Simulation summary

* Ba2CrNbO6 (P63/mmc): r2SCAN Curie-Weiss temperature θ_CW -337 K
* AsGaV6 (Pm-3): r2SCAN calculated bandgap 0.00 eV
* Y4RuRh (C2/c): r2SCAN G 20.4 GPa, Young's modulus 55.3 GPa, Poisson ratio 0.35, ρ 6.15 g/cc, hydrostatic bulk modulus 62.0 GPa, universal anisotropy index A^U 1.8
* Ir3La2Ta (R-3m): r2SCAN mean La Bader volume 19.3 Å3, mean Ta Bader volume 15.2 Å3, mean Ir Bader volume 22.3 Å3
* AlBa2BiO6 (Fm-3m): r2SCAN mean atomic volume 13.4 A^3/atom
* Mn4NbP2 (P42/mnm): r2SCAN unscreened Drude plasma frequency ħω_p 2.34 eV, minimum unscreened plasma energy over polarizations 2.06 eV, lowest volume plasmon energy E_p 21.48 eV, percentage of solar radiation absorbed by an opaque slab 42 %, visible light transmission (VLT) through a 10 nm film 21 %, energy width ΔE of the hyperbolic window 0.00 eV
* CCo2GaSr2 (Immm): r2SCAN mean atoms-in-molecules (AIM) charge on Sr 1.35 e, mean atoms-in-molecules (AIM) charge on Co -0.38 e, mean atoms-in-molecules (AIM) charge on Ga -0.52 e, mean atoms-in-molecules (AIM) charge on C -1.41 e
* Au2Ca (Imma): r2SCAN single-crystal elastic constant C11 119 GPa, single-crystal elastic constant C12 44.5 GPa, single-crystal elastic constant C13 109 GPa, single-crystal elastic constant C22 89.7 GPa, single-crystal elastic constant C23 43.8 GPa, single-crystal elastic constant C33 123 GPa
* SrCuCrSe3 (P21/m): r2SCAN formation enthalpy -1.17 eV atom⁻¹
* Sc4Rh2CuIn (R-3m): r2SCAN 3d-projected local density of states at the Fermi level per eV per scandium atom 0.56, 4d-projected local density of states at the Fermi level per eV per rhodium atom 0.43, 3d-projected local density of states at the Fermi level per eV per copper atom 0.12, 5s-projected local density of states at the Fermi level per eV per indium atom 0.039, 5p-projected local density of states at the Fermi level per eV per indium atom 0.45
* FeGe2RhYb (I-4m2): r2SCAN net magnetization 0.00 Bohr magnetons per atom
* Cs2PoI6 (Fm-3m): r2SCAN+rVV10 mean atoms-in-molecules (AIM) charge on Cs 0.85 e, mean atoms-in-molecules (AIM) charge on Po 1.17 e, mean atoms-in-molecules (AIM) charge on I -0.48 e